Calculated properties

r2SCAN+rVV10 on rescaled r2SCAN geometries run on silver (Ag) [Fm-3m, cubic], Cl at a vacancy trap site, Cl at a site neighboring 12 Ag (remark: not checked against measurements) finished: binding energy of interstitial chlorine to the vacancy excluding ZPE (positive for attraction) = 3.12 eV, Cl–vacancy binding energy (relative to interstitial Cl, positive for attraction, with r2SCAN ZPE correction) = 3.14 eV
RPBE on rescaled r2SCAN geometries run on niobium monocarbide (NbC) [Fm-3m, cubic], chlorine trapped by the niobium vacancy, Cl surrounded by 5 Nb and 9 C, with matrix C pushed off the regular sites (remark: not checked against measurements; the small cell strains the interstitial, raising its energy) finished: binding energy of interstitial chlorine to the vacancy excluding ZPE (positive for attraction) = 5.02 eV, Cl–vacancy binding energy (relative to interstitial Cl, positive for attraction, with r2SCAN ZPE correction) = 5.02 eV